{"compound": "CaTiGe2O7", "space_group": "C2", "method": "MACE-MPA-0 (machine-learned potential)", "V/N [Å³/atom]": 12.8}
{"compound": "CsNiO2", "space_group": "Cmcm", "system": "spin polarisation off", "method": "DFT-r2SCAN", "V/N [Å³/atom]": 21.8}